amorphous SiO2 with a surface Si-CH3 density of 4.1 nm⁻², surface O atom (bonded to 2 Si, and to Ta of the adsorbate; 0.9 Å below the adsorbate-free surface's top heavy atom) beside intact adsorbed TaCl5, coverage = 0.69/nm2; HSE06 ΔSCF on r2SCAN+rVV10 geometries (remark: its lab check passed, but had no case like this; one small patch, and a learned potential made the glass); core-level O 1s binding energy (from the vacuum level of the adsorbate-free surface, calibrated to one measured line) 537.75 eV; core-level O 1s binding-energy shift (relative to the substrate's own line) 0.48 eV